{"formula": "Sn4Te3Se", "sg": "Pm-3m", "xc": "GGA-PBE", "remark": "doubtful: the cell and its end members may not have kept one structure", "excess enthalpy over a mechanical mixture of Fm-3m SnTe and Fm-3m SnSe [meV atom⁻¹]": 20.92}
{"formula": "Sn2TeSe", "sg": "P4/mmm", "xc": "HSE03", "remark": "doubtful: it includes the strain energy of another functional's geometry", "excess enthalpy over a mechanical mixture of Fm-3m SnTe and Fm-3m SnSe [meV atom⁻¹]": 20.12}